First-principles data

At the r2SCAN level, MgZn₂P₂ (No. 164) shows an electron effective mass mn* (density of states) of 0.85 m_0, a conduction band effective density of states Nc at 300 K of 2e+19 cm^-3, an E_CB2 − E_CB1 of 0.96 eV, an effective mass of holes of 0.81 m_0, a valence band DOS mass of 1.5 m_0 and a VB effective density of states at 300 K of 4.7e+19 cm^-3.
According to r2SCAN+rVV10, KCaBeCl5 (C2/c) has an electron effective mass mn* (density of states) of 0.60 m_0, a conduction band effective density of states Nc at 300 K of 1.2e+19 cm^-3, an E_CB2 − E_CB1 of 0.13 eV, an effective mass of holes of 6.0 m_0, a valence band DOS mass of 9.1 m_0 and a VB effective density of states at 300 K of 6.8e+20 cm^-3.
According to r2SCAN, Li₄Y₃InS₈ (No. 166) has an electron effective mass mn* (density of states) of 0.39 m_0, a conduction band effective density of states Nc at 300 K of 6e+18 cm^-3, an E_CB2 − E_CB1 of 1.02 eV, an effective mass of holes of 1.0 m_0, a valence band DOS mass of 3.1 m_0 and a VB effective density of states at 300 K of 1.4e+20 cm^-3.
At the r2SCAN level, AlSnO3 (P-31m) shows an electron effective mass mn* (density of states) of 0.38 m_0, a conduction band effective density of states Nc at 300 K of 5.8e+18 cm^-3, an E_CB2 − E_CB1 of 2.91 eV, an effective mass of holes of 0.64 m_0, a valence band DOS mass of 0.95 m_0 and a VB effective density of states at 300 K of 2.3e+19 cm^-3.
According to r2SCAN, Ag₉Ge₂O₈(NO₃) (No. 1) has an electron effective mass mn* (density of states) of 0.56 m_0, a conduction band effective density of states Nc at 300 K of 1e+19 cm^-3, an E_CB2 − E_CB1 of 2.06 eV, an effective mass of holes of 6.2 m_0, a valence band DOS mass of 8.6 m_0 and a VB effective density of states at 300 K of 6.3e+20 cm^-3.
At the r2SCAN+rVV10 level, In₂AlAs₃ (No. 119) shows an electron effective mass mn* (density of states) of 0.064 m_0, a conduction band effective density of states Nc at 300 K of 4e+17 cm^-3, an E_CB2 − E_CB1 of 1.10 eV, an effective mass of holes of 0.39 m_0, a valence band DOS mass of 0.89 m_0 and a VB effective density of states at 300 K of 2.1e+19 cm^-3.
According to r2SCAN+rVV10, BaCdSbH (No. 129) has an electron effective mass mn* (density of states) of 0.26 m_0, a conduction band effective density of states Nc at 300 K of 3.3e+18 cm^-3, an E_CB2 − E_CB1 of 1.53 eV, an effective mass of holes of 0.33 m_0, a valence band DOS mass of 0.40 m_0 and a VB effective density of states at 300 K of 6.3e+18 cm^-3.
According to r2SCAN+rVV10, C₁₂H₁₆N₂O₁₂ (No. 2) has an electron effective mass mn* (density of states) of 7.3 m_0, a conduction band effective density of states Nc at 300 K of 5e+20 cm^-3, an E_CB2 − E_CB1 of 1.05 eV, an effective mass of holes of 45 m_0, a valence band DOS mass of 21 m_0 and a VB effective density of states at 300 K of 2.5e+21 cm^-3.
At the r2SCAN+U level, Ba₂MnNbO₆ (No. 62) shows an electron effective mass mn* (density of states) of 3.0 m_0, a conduction band effective density of states Nc at 300 K of 1.3e+20 cm^-3, an energy offset of the next same-spin conduction band of 0.00 eV, an effective mass of holes of 1.2 m_0, a valence band DOS mass of 1.3 m_0 and a VB effective density of states at 300 K of 3.6e+19 cm^-3.
At the r2SCAN+U level, Fe4OF7 (Cmc21) shows an electron effective mass mn* (density of states) of 24 m_0, a conduction band effective density of states Nc at 300 K of 3e+21 cm^-3, an energy offset of the next same-spin conduction band of 0.00 eV, an absolute energy difference between the majority- and minority-spin conduction band edges of 1.76 eV, a valence band DOS mass of 26 m_0 and a VB effective density of states at 300 K of 3.3e+21 cm^-3.
According to r2SCAN, NpPS4 (I41/acd) has an electron effective mass mn* (density of states) of 7.8 m_0, a conduction band effective density of states Nc at 300 K of 5.4e+20 cm^-3, an energy offset of the next same-spin conduction band of 0.00 eV, a valence band DOS mass of 12 m_0, a VB effective density of states at 300 K of 9.9e+20 cm^-3 and a splitting between the top valence band and the next same-spin band of 0.00 eV.
According to r2SCAN+rVV10, PdC₆N₄H₈Cl₂ (No. 2) has an electron effective mass mn* (density of states) of 7.2 m_0, a conduction band effective density of states Nc at 300 K of 4.8e+20 cm^-3, an E_CB2 − E_CB1 of 1.63 eV, an effective mass of holes of 4.6 m_0, a valence band DOS mass of 9.6 m_0 and a VB effective density of states at 300 K of 7.5e+20 cm^-3.